DFT results

[r2SCAN+rVV10] bare molybdenum(110), C6H6 adsorbed, 1.12 nm² supercell: closest C···Mo contact, C of the molecule to Mo of the surface = 2.19 angstrom, largest relative increase in intramolecular C–C bond length on adsorption = 5 %, net Bader charge of the adsorbed molecule = -0.97 e